At the ωB97M-V/SMD//B3LYP-D4 level, the Sn(OH)3(OGa(OH)2(H2O)) → P(O)(OH)2(OGa(OH)2(H2O)) step in water (consuming H3PO4 and releasing Sn(OH)4) (undissociated molecules at 1 mol/L in pure water, no explicit solvent) (remark: checked against only a few measurements) shows a ΔG_rxn at 25 °C of -38.0 kJ/mol and a reaction electronic energy of -29.0 kJ/mol.